Calculated properties

HfZrO4 [P-1], Li on Zr's site, an ordered alloy
functional: DD-RSH-CAM
remark: a charge may not be stable
(+1/0) CTL above the VBM: 2.20 eV
(+1/0) CTL below the CBM: 4.33 eV
(0/−1) CTL above the VBM: 2.40 eV
(0/−1) CTL below the CBM: 4.12 eV

amorphous SiO2 surface bearing 1.4 free OH groups per square nanometer, etch step (*O)SiF3 + HCl(g) → *OH + SiClF3(g) (HCl breaking the last Si-O back bond; once the site has reacted with 2 HF), initial d(Si-F) = 1.56, 1.57, 1.58 Å and d(Si-O) = 1.59 Å at the reacting Si, 1.59 Å bond broken, cell area 1.45 nm²
functional: transition-state theory on rev-vdW-DF2//r²SCAN+rVV10
remark: r2SCAN+rVV10 missed its lab check on barriers; one patch of a glass that a learned potential made; one site of one small amorphous model; the surface is metastable, as it has a lower form
log10 of the reaction rate per free site in s⁻¹ from the gas phase at 1 Torr and 25 °C: -13.8
log10 of the reaction rate per free site in s⁻¹ from the gas phase at 1 Torr and 250 °C: -7.1
log10 of the reaction rate per free site in s⁻¹ from the gas phase at 1 Torr and 600 °C: -3.4
base-10 logarithm of the first-order rate constant in s⁻¹ for reaction of the adsorbed reactant at 25 °C: -7.7
base-10 logarithm of the first-order rate constant in s⁻¹ for reaction of the adsorbed reactant at 250 °C: 0.3